Task: estimate the r²SCAN result for tetragonal Ta₂HgO₆ in #136 ((001) biaxial strain, ε = +1.5%).
Answer: calculated band gap 2.78 eV

Task: estimate the HSEsol result for α-TeVO₄ ((100) biaxial strain, ε = +1.5%).
Answer: calculated band gap 2.44 eV

Q: What does r²SCAN give for cubic AuTi₃ in #221 (same cell size and shape as Ti₃Cu)?
A: The calculated band gap is 0.00 eV.
Experiment gives unstrained AuTi3 (A15, Pm-3n) a band gap of 0 eV (a metal, no gap).

Q: What does HISS give for orthorhombic AuPd₄Fe in #47 (+−+− spin arrangement)?
A: The calculated band gap is 0.00 eV.